First-principles data

[DFT-r2SCAN] Cu₂NiTaTi [P4/nmm, no. 129], -1.2% biaxial strain parallel to (110): density of states within about 0.2 eV of the Fermi level = 0.468 states/eV per atom, energy relative to the unstrained cell = 4.989 meV/atom, mean in-plane stress, positive in tension = -4.414 GPa
[DFT-HSE06] VMgF₆ [C2/m, no. 12], +2% biaxial strain parallel to (100): largest spin moment on one atom = 0.823 μB, energy relative to the unstrained cell = 2.365 meV/atom, mean in-plane stress, positive in tension = 1.445 GPa
[PET-OMAD-S (machine-learned potential)] Cs4CdIn2Cl12 [R-3m]: bulk modulus = 17 GPa
[DFT-r2SCAN] CoHf₄Zr [P4/mmm, no. 123], at the lattice parameters of ZrTi₄Co: mean distance to the nearest neighbour = 2.771 Å, mean distance from the Hf site to its 13 nearest neighbours = 2.932 Å